Crystal  Space group  Case  measured  Theory  Calculated electronic band gap [eV]
ScHfAl$_4$  #216  -  -  MN12-L  0.00
SrGeP2O8  C2/m  -2.4% biaxial strain in the (001) plane  -  r2SCAN  5.54
B2 CoFe  Pm-3m  -  CoFe (phase not stated): band gap = 0 eV (metallic, no gap)  LDA+SOC  0.00
C$_{22}$H$_{12}$S$_2$  #4  at 2 GPa  -  HSE06+D3(BJ)  1.92
ordered Al$_{0.25}$Ga$_{0.75}$Te$_{0.75}$Se$_{0.25}$  #8  -  -  optB88-vdW  0.90
B-type Sc$_2$O$_3$  #12  at 1.5 GPa  Sc2O3 (Ia-3) at ambient pressure: band gap = 5.9 eV (single crystal)  HSE12s  5.65
C$_4$HN$_5$  #14  -  -  HSE06+D3(BJ)  5.16
ordered Ga$_{0.625}$Al$_{0.375}$P  #160  -  -  PBEsol  1.28
Ba2GaNbO6  Fm-3m  -  -  DD-RSH-CAM  5.92
Lu$_2$Br$_5$  #11  +3% strain applied along the [010] axis  -  HISS  0.00
Nb$_2$MoO$_6$  #162  P$\bar{3}$1m ordering, 33% unlike pairs  -  r2SCAN  0.00
PtS$_2$  #166  at 8 GPa  PtS2 (P-3m1) at ambient pressure: band gap = 0.95 eV  evGW0@PBEsol  1.47
Sn$_2$Si$_{11}$C  #44  -  -  PBEsol  0.00
HfZrTiRuN$_4$  #10  under biaxial strain of +4.5% in the (001) plane  -  PBEsol  0.00
Pt3Si  C2/m  +0.75% biaxial strain in the (001) plane  -  HSEsol  0.00
C$_{14}$H$_6$Br$_2$O$_2$  #2  -  -  GW (G₀W₀@PBEsol)  3.00